Calculated properties

Q: What does GW (G₀W₀@r²SCAN) give for MgNiO3 [R-3]?
A: The calculated lowest direct bandgap is 2.63 eV, the Z factor at the valence band edge is 0.67 and the CBM quasiparticle weight Z is 0.67.

Q: What does HSE06 give for Sn5CaSe6 [C2/m, No. 12]?
A: The calculated lowest direct bandgap is 0.39 eV, the bandgap calculated with spin–orbit coupling (SOC) is 0.33 eV and the calculated lowest direct energy gap with spin–orbit effects is 0.33 eV.